ordered K$_{0.5}$Na$_{0.5}$Ta$_{0.5}$Nb$_{0.5}$O$_{3}$ (space group Pmmm) by DFT (LDA) (remark: doubtful: the cell and its end members may not have kept one structure) → mixing enthalpy with respect to P4/m Na$_{2}$TaNbO$_{6}$ and P4/m K$_{2}$TaNbO$_{6}$ 12.68 meV per atom